Calculated properties

HgZnBr4 (space group R-3m) by r²SCAN+rVV10 -> density 5.97 g/cm³, energy above the convex hull of competing phases 50 meV per atom, E_coh 2.12 eV atom⁻¹
cadmium aluminum sulfide (CdAl2S4) (space group Cmcm) by r²SCAN, quasi-harmonic to first order -> r2SCAN-calculated average linear thermal expansivity at T = 300 K 8.2 ppm/K, linear thermal expansivity α averaged from 300 K to 1000 K using the r2SCAN meta-GGA 9.1 ppm/K, thermodynamic Gruneisen parameter γth at T = 300 K from the r2SCAN meta-GGA 0.46, isochoric temperature derivative of pressure at 300 K from r2SCAN 0.69 MPa/K
Be2MgN2 (space group P-3m1) by GW (G₀W₀@r²SCAN) -> calculated VBM–CBM gap 6.22 eV
Ir4B3 (space group Fmm2) by r2SCAN meta-GGA -> G-modulus 138 GPa, tensile modulus 363 GPa
Ga4Sb3Se4 (space group P312) by r²SCAN+rVV10 -> density 4.93 g/cm³, E_coh 3.29 eV atom⁻¹
rock-salt SrTe (space group Fm-3m), wavelength: 589 by HSE06 hybrid DFT -> 589 nm refractive index calculated with the HSE06 hybrid functional 2.46, birefringence Δn (λ = 589 nm, HSE06 bands) 0.000
Sc25Pt4Au21Sn21Sb4 (space group R3m) by r²SCAN+rVV10 -> density 9.03 g/cm³, energy above the convex hull of competing phases 7 meV per atom, E_coh 4.84 eV atom⁻¹
lanthanum pyrosilicate (La2Si2O7) (space group Pnma), (100) surface by r2SCAN meta-GGA -> ionisation energy 6.95 eV
Tl2CuAuGe2Te6 (space group C2/c) by r2SCAN meta-GGA -> magnetization M 0.00 Bohr magnetons per atom
Ag3PSe4 (space group C2), temperature: 600, doping: 21 by r²SCAN with spin-orbit coupling -> conductivity effective mass m*c at 600 K for an electron concentration of 10²¹ cm⁻³ 0.91 m_0, maximum n-type power factor at 600 K (τ = 10 fs) 5.6 μW/(cm K²), maximum n-type power factor along the best axis at 600 K (τ = 10 fs) 26.7 μW/(cm K²), hole conductivity effective mass at p = 10²¹ cm⁻³ and 600 K 1.86 m_0, p-type PF_max (600 K, τ = 10 fs) 40.8 μW/(cm K²), p-type PF_max (best axis, 600 K, τ = 10 fs) 55.4 μW/(cm K²)
SnTiCl6(11-20) surface (space group R-3) by r²SCAN+rVV10 (remark: perhaps lowered by a distortion) -> surface formation energy 0.19 J/m2
NiLa2Ge6 (space group Cmce) by r²SCAN, from the Fermi surface -> mean plasma energy ħω_p 2.14 eV
Ba2NiTeO6 (space group Fm-3m), (111) surface by r²SCAN+U -> ionisation energy 4.83 eV
Cu4Ge11Te13(203) surface (space group Cm) by r2SCAN meta-GGA (remark: perhaps lowered by a distortion) -> surface formation energy 0.25 J/m2
W6BeO12 (space group R-3) by r2SCAN meta-GGA -> G-modulus 90 GPa, tensile modulus 225 GPa
Sc6ZnN4(112) surface (space group I4/mmm) by r2SCAN meta-GGA -> WF 2.83 eV